Calculations on TaNi12In3 (P4/mmm) with DFT (r2SCAN) yield a Ta 5d partial density of states at the Fermi level per eV per Ta atom of 0.20, a Ni 3d partial density of states at the Fermi level per eV per Ni atom of 0.60, an In 5s partial density of states at the Fermi level per eV per In atom of 0.088 and an In 5p partial density of states at the Fermi level per eV per In atom of 0.14.
With DFT (r2SCAN), we obtain for tetragonal Sc₅Al₂As (No. 140) a Sc 3d partial density of states at the Fermi level per eV per Sc atom of 0.82, an Al 3p partial density of states at the Fermi level per eV per Al atom of 0.16, an As 4s partial density of states at the Fermi level per eV per As atom of 0.011 and an As 4p partial density of states at the Fermi level per eV per As atom of 0.037.
Calculations on monoclinic Mn₃O₅F (No. 10) with r2SCAN+U yield a Mn 3d partial density of states at the Fermi level per eV per Mn atom of 0.28, an O 2p partial density of states at the Fermi level per eV per O atom of 0.087 and a F 2p partial density of states at the Fermi level per eV per F atom of 0.055.
Calculations on VCr2Mn (I4/mmm) with DFT (r2SCAN) yield a V 3d partial density of states at the Fermi level per eV per V atom of 0.15, a Cr 3d partial density of states at the Fermi level per eV per Cr atom of 0.10 and a Mn 3d partial density of states at the Fermi level per eV per Mn atom of 0.13.
With r2SCAN+rVV10, we obtain for BaGaSbF (P4/nmm) a Ba 5d partial density of states at the Fermi level per eV per Ba atom of 0.12, a Ga 4s partial density of states at the Fermi level per eV per Ga atom of 0.12, a Ga 4p partial density of states at the Fermi level per eV per Ga atom of 0.24, a Sb 5s partial density of states at the Fermi level per eV per Sb atom of 0.035, a Sb 5p partial density of states at the Fermi level per eV per Sb atom of 0.10 and a F 2p partial density of states at the Fermi level per eV per F atom of 0.006.
Calculations on tetragonal PrPdIn₂ (No. 107) with DFT (r2SCAN) yield a Pr 5d partial density of states at the Fermi level per eV per Pr atom of 0.66, a Pd 4d partial density of states at the Fermi level per eV per Pd atom of 0.18, an In 5s partial density of states at the Fermi level per eV per In atom of 0.028 and an In 5p partial density of states at the Fermi level per eV per In atom of 0.39.
With DFT (r2SCAN), we obtain for tetragonal TaRu₃Al₂ (No. 123) a Ta 5d partial density of states at the Fermi level per eV per Ta atom of 0.20, a Ru 4d partial density of states at the Fermi level per eV per Ru atom of 0.41 and an Al 3p partial density of states at the Fermi level per eV per Al atom of 0.13.
Calculations on orthorhombic La₆RhZn₅ (No. 71) with DFT (r2SCAN) yield a La 5d partial density of states at the Fermi level per eV per La atom of 0.92, a La 4f partial density of states at the Fermi level per eV per La atom of 0.12, a Rh 4d partial density of states at the Fermi level per eV per Rh atom of 0.27 and a Zn 3d partial density of states at the Fermi level per eV per Zn atom of 0.013.
Calculations on tetragonal Pd₈Bi (No. 139) with DFT (r2SCAN) yield a Pd 4d partial density of states at the Fermi level per eV per Pd atom of 1.04, a Bi 6s partial density of states at the Fermi level per eV per Bi atom of 0.11 and a Bi 6p partial density of states at the Fermi level per eV per Bi atom of 0.20.
Calculations on orthorhombic EuMn₂GeN (No. 63) with DFT (r2SCAN) yield a Eu 5d partial density of states at the Fermi level per eV per Eu atom of 0.10, a Eu 4f partial density of states at the Fermi level per eV per Eu atom of 1.76, a Mn 3d partial density of states at the Fermi level per eV per Mn atom of 0.28, a Ge 4s partial density of states at the Fermi level per eV per Ge atom of 0.021, a Ge 4p partial density of states at the Fermi level per eV per Ge atom of 0.19 and a N 2p partial density of states at the Fermi level per eV per N atom of 0.12.
With DFT (r2SCAN), we obtain for rhombohedral YSc₂Mg₉ (No. 166) an Y 4d partial density of states at the Fermi level per eV per Y atom of 1.49 and a Sc 3d partial density of states at the Fermi level per eV per Sc atom of 2.12.
With DFT (r2SCAN), we obtain for hexagonal LiIr (No. 187) an Ir 5d partial density of states at the Fermi level per eV per Ir atom of 0.97.
Calculations on cubic MnAu₇ (No. 225) with DFT (r2SCAN) yield a Mn 3d partial density of states at the Fermi level per eV per Mn atom of 0.31 and an Au 5d partial density of states at the Fermi level per eV per Au atom of 0.11.
Calculations on tetragonal Ti₂Rh₂Au (No. 127) with DFT (r2SCAN) yield a Ti 3d partial density of states at the Fermi level per eV per Ti atom of 1.05, a Rh 4d partial density of states at the Fermi level per eV per Rh atom of 0.27 and an Au 5d partial density of states at the Fermi level per eV per Au atom of 0.058.
Calculations on Mg4Ta3NbN8 (R-3m) with DFT (r2SCAN) yield a Ta 5d partial density of states at the Fermi level per eV per Ta atom of 0.67, a Nb 4d partial density of states at the Fermi level per eV per Nb atom of 0.97 and a N 2p partial density of states at the Fermi level per eV per N atom of 0.15.
With DFT (r2SCAN), we obtain for monoclinic Y₂Nb₄Al₃C₃ (No. 15) an Y 4d partial density of states at the Fermi level per eV per Y atom of 0.64, a Nb 4d partial density of states at the Fermi level per eV per Nb atom of 0.82, an Al 3p partial density of states at the Fermi level per eV per Al atom of 0.17 and a C 2p partial density of states at the Fermi level per eV per C atom of 0.092.
Calculations on orthorhombic CrMnRu₄ (No. 38) with DFT (r2SCAN) yield a Cr 3d partial density of states at the Fermi level per eV per Cr atom of 0.79, a Mn 3d partial density of states at the Fermi level per eV per Mn atom of 0.56 and a Ru 4d partial density of states at the Fermi level per eV per Ru atom of 0.83.
Calculations on tetragonal Sr₂Zn₄In₃Ga (No. 115) with DFT (r2SCAN) yield a Sr 4d partial density of states at the Fermi level per eV per Sr atom of 0.46, a Zn 3d partial density of states at the Fermi level per eV per Zn atom of 0.012, an In 5s partial density of states at the Fermi level per eV per In atom of 0.048, an In 5p partial density of states at the Fermi level per eV per In atom of 0.57, a Ga 4s partial density of states at the Fermi level per eV per Ga atom of 0.083 and a Ga 4p partial density of states at the Fermi level per eV per Ga atom of 0.44.
With DFT (r2SCAN), we obtain for orthorhombic Ti₆Pd₅Au (No. 65) a Ti 3d partial density of states at the Fermi level per eV per Ti atom of 1.13, a Pd 4d partial density of states at the Fermi level per eV per Pd atom of 0.28 and an Au 5d partial density of states at the Fermi level per eV per Au atom of 0.16.
Calculations on tetragonal Tl₂Ra₃O₅Cl₂ (No. 139) with DFT (r2SCAN) yield a Tl 6s partial density of states at the Fermi level per eV per Tl atom of 0.039, a Tl 6p partial density of states at the Fermi level per eV per Tl atom of 0.004, a Ra 6d partial density of states at the Fermi level per eV per Ra atom of 0.001, an O 2p partial density of states at the Fermi level per eV per O atom of 0.13 and a Cl 3p partial density of states at the Fermi level per eV per Cl atom of 0.008.
With DFT (r2SCAN), we obtain for tetragonal LaRhAsO (No. 129) a La 5d partial density of states at the Fermi level per eV per La atom of 0.15, a La 4f partial density of states at the Fermi level per eV per La atom of 0.048, a Rh 4d partial density of states at the Fermi level per eV per Rh atom of 0.80, an As 4s partial density of states at the Fermi level per eV per As atom of 0.005, an As 4p partial density of states at the Fermi level per eV per As atom of 0.41 and an O 2p partial density of states at the Fermi level per eV per O atom of 0.029.
Calculations on tetragonal YMgPt₂ (No. 123) with DFT (r2SCAN) yield an Y 4d partial density of states at the Fermi level per eV per Y atom of 0.50 and a Pt 5d partial density of states at the Fermi level per eV per Pt atom of 0.18.
With DFT (r2SCAN), we obtain for Zr2Ir3PtSi4 (P-4m2) a Zr 4d partial density of states at the Fermi level per eV per Zr atom of 0.56, an Ir 5d partial density of states at the Fermi level per eV per Ir atom of 0.22, a Pt 5d partial density of states at the Fermi level per eV per Pt atom of 0.090 and a Si 3p partial density of states at the Fermi level per eV per Si atom of 0.15.
Calculations on ZrRh5Si (P4/mmm) with DFT (r2SCAN) yield a Zr 4d partial density of states at the Fermi level per eV per Zr atom of 0.44, a Rh 4d partial density of states at the Fermi level per eV per Rh atom of 0.66 and a Si 3p partial density of states at the Fermi level per eV per Si atom of 0.22.